Formula  System  Method  Remark  Result
clean Ru(0001) surface  Cl atom (in Cl3Mo; bonded to Mo, and to Ru of the surface; Cl-Mo 2.36 Å, Cl-surface Ru 2.57 Å) of the adsorbed product of the step MoCl4* → MoCl3* + Cl* (earlier: MoCl5 dissociates at its bond to Cl), areal coverage of 0.99 per square nanometer  r2SCAN ΔSCF on r2SCAN+rVV10 geometries  its lab check passed, but had no case like this; the product may have lower forms  Cl 2p3/2 BE (vs. EF, one-point calibration to experiment) 198.76 eV
a free-standing (011) film of 8 cation layers cut from antipolar orthorhombic (Pbca) HfO2  indexed on a 10.0 × 5.2 × 5.0 Å cell, with 3 H2O taken up on each face per 72 Å² cell  LDA on r2SCAN+rVV10 geometries  not checked against measurements  formation energy relative to monoclinic P21/c bulk and gas-phase H2O at 0 K 173.9 meV per cation; bulk energy of the parent phase with respect to monoclinic P21/c bulk 28.9 meV per cation